At the RPBE level, AlN in P63mc (wurtzite structure, in tension along [2-1-10], other stresses relaxed) shows a true tensile stress (at 15% tensile strain) of 31.8 GPa, a true tensile stress (at 17.5% tensile strain) of 34.2 GPa, a true tensile stress (at 18.4% tensile strain) of 34.5 GPa, a true tensile stress (at 18.8% tensile strain) of 34.5 GPa and a true tensile stress (at 19.4% tensile strain) of 33.9 GPa. According to HSE06 on r2SCAN geometries, one impact of a neutral 15 eV Ar atom on HfO2(-111) (monoclinic, fluorinated, 18.3 F/nm²) (incident along the normal, aimed at a point 0.1 Å from the highest Hf atom, on a line that passes 0.54 Å from F 1.8 Å above the top and 0.10 Å from Hf at the top, slab at 0 K, at the moment of the greatest force on the projectile) (remark: not checked against measurements; one trajectory, not a mean) has a potential energy (relative to the slab at rest and the projectile far away) of 5.46 eV. At the transition-state theory with Eckart tunneling on PBE0-D3(BJ)//ωB97X-D3(BJ) level, the gas-phase silylation MoH2Cp2 + SiH4 → MoH2(SiH3)Cp + CpH (remark: not checked against measurements; part of the path wasn't followed, so the barrier may be higher; needs a change of spin, so may be far slower) shows a log10 of the rate constant in cm³ molecule⁻¹ s⁻¹ (100 °C, singlet path, high-pressure limit) of -40.3, a log10 of the rate constant in cm³ molecule⁻¹ s⁻¹ (200 °C, singlet path, high-pressure limit) of -32.9, a log10 of the rate constant in cm³ molecule⁻¹ s⁻¹ (300 °C, singlet path, high-pressure limit) of -28.1 and a log10 of the rate constant in cm³ molecule⁻¹ s⁻¹ (400 °C, singlet path, high-pressure limit) of -25.1. At the DFT (r2SCAN) level, Cl on O's site in amorphous InGaZnO4 (at an O site originally bonded to Ga at 1.90 Å, Zn at 2.13 Å, In at 2.18 Å, In at 2.25 Å) (remark: a learned potential made the glass; not checked against measurements; one site in one model; includes a lasting rearrangement of the glass) shows a reaction energy of filling the O vacancy (negative if favourable) (from ½Cl2, charge 0 when empty and +1 when filled, Fermi level at the conduction band minimum) of -2.63 eV and a reaction energy of filling the O vacancy (negative if favourable) (from ½Cl2, charge +2 when empty and +1 when filled, Fermi level at the conduction band minimum) of -2.32 eV. According to CCSD(T)//ωB97X-D3(BJ), the gas-phase dissociative ionization e⁻ + TaH5 → TaH4⁺ + H + 2 e⁻ (remark: not checked against measurements) has a thermochemical threshold energy at 0 K of 10.53 eV. At the detailed balance with unit sticking on r2SCAN+rVV10//rev-vdW-DF2 level, AlH2(Me-amd) adsorbed on Al-terminated RuAl(100) (Me-amd: N,N'-dimethylacetamidinate) (remark: the same calculation in rev-vdW-DF2 missed its lab check on binding energies) shows a log10 of the desorption rate constant in s⁻¹ (200 °C) of -8.2, a log10 of the desorption rate constant in s⁻¹ (300 °C) of -3.3 and a log10 of the desorption rate constant in s⁻¹ (400 °C) of 0.2. According to r2SCAN+rVV10, a free-standing (010) film of 7 cation layers cut from polar orthorhombic (Pca21) ZrO2 (polar axis c, bare) (remark: this method missed its lab check) has a change from the bulk in the spacing between cation layers 1 and 2 (counted from the face with the higher vacuum level) of -1.5 %, a change from the bulk in the spacing between cation layers 2 and 3 (counted from the face with the higher vacuum level) of 7.7 %, a change from the bulk in the spacing between cation layers 3 and 4 (counted from the face with the higher vacuum level) of -0.2 %, a change from the bulk in the spacing between cation layers 4 and 5 (counted from the face with the higher vacuum level) of -0.2 %, a change from the bulk in the spacing between cation layers 5 and 6 (counted from the face with the higher vacuum level) of 0.3 % and a change from the bulk in the spacing between cation layers 6 and 7 (counted from the face with the higher vacuum level) of -3.4 %. According to r2SCAN on HSE06 geometries, Fe on Ti's site in rutile TiO2 in P42/mnm (charge +1, spin 3/2, about C2v symmetry, nucleus: Fe with 6 O at 1.77 to 2.04 Å, part of the defect and with the most spin) (remark: this charge is never the stable one; the ground state is unsure) has a net spin on the atom (in its Voronoi cell) of 2.487 electrons.